DFT results

Crystal & Symmetry & Functional & Result \\
\hline
YScBr6 & C2 & HSE06 & computed band gap 4.31 eV \\
YMgNi17 & R3m & r²SCAN & mean Bader basin volume (Y) 13.7 Å³; mean Bader basin volume (Mg) 6.0 Å³; mean Bader basin volume (Ni) 12.3 Å³ \\
LiAu$_3$ZrTe$_4$ & P$\bar{4}$3m & r²SCAN+rVV10 & mean Bader charge (Li) 0.88 e; mean Bader charge (Au) -0.39 e; mean Bader charge (Zr) 1.72 e; mean Bader charge (Te) -0.36 e \\
Mg$_3$Pd$_7$Si$_4$ & C2/m & r²SCAN & mean Bader charge (Mg) 1.64 e; mean Bader charge (Pd) -0.92 e; mean Bader charge (Si) 0.39 e \\